Computed values

In-Ga-Zn oxide (amorphous, 2:1:3 metal atomic ratio), Zn atom (bonded to 5 O; 3.95 Å from the defect) at an O vacancy (charge 0; the missing O was bonded to 1 In and 3 Zn; nearest metals In at 1.4 Å, Zn at 1.9 Å, Zn at 2.0 Å, Zn at 2.2 Å and Zn at 3.2 Å) / LAK on r2SCAN geometries (remark: such values missed their lab check; a learned potential made the glass) / ⁶⁷Zn NQCC (C_Q): -31.3 MHz
amorphous Ga-Zn-O with Ga:Zn = 1:1, Zn atom (with a share of the trapped electrons; neighbours O at 2.00, 2.03 and 2.03 Å; nearest metal Ga at 2.36 Å; 2.88 Å from the defect) at interstitial H (charge -1; as a hydroxyl; nearest metals Ga at 2.5 Å, Ga at 2.6 Å, Zn at 2.6 Å, Zn at 2.9 Å and Zn at 3.4 Å) / LAK on r2SCAN geometries (remark: such values missed their lab check; a learned potential made the glass; metals trap two of the electrons; includes a lasting rearrangement of the glass) / ⁶⁷Zn NQCC (C_Q): -17.0 MHz / asymmetry parameter η of the electric field gradient tensor: 0.23